MgTm intermetallic in Pm-3m, (110) facet, 5.4 Å thick film by PBEsol+SOC -> net spin moment 0.51 μB/atom
Zr2Hf2S5Te3 in P1, neutral sulfur vacancy (VS) (site 2 of 5), 24-atom supercell, referenced to the pure elements by rVV10 (remark: doubtful: it relaxed to a cell whose proportions differ from the given one's by over 8%) -> formation energy 3.95 eV
Ba4Mg3Zn in P4/mmm, In substituting for Zn, 1 in 4 by GGA-PBEsol -> DOS near E_F (about ±0.4 eV) 0.916 states/eV per atom
Cd3ZnHg2O6 (cadmium zinc mercury oxide) in C2/m by GGA-PBEsol (remark: doubtful) -> hole effective mass (harmonic mean over directions) 1.056 mₑ